{"compound": "Na3AcBi2Se6", "space_group": "C2/m", "method": "HSE06", "calculated smallest direct band-gap energy Eg,dir [eV]": 2.82}
{"compound": "CsPF6", "space_group": "F-43m", "method": "HSE06", "calculated smallest direct band-gap energy Eg,dir [eV]": 9.55}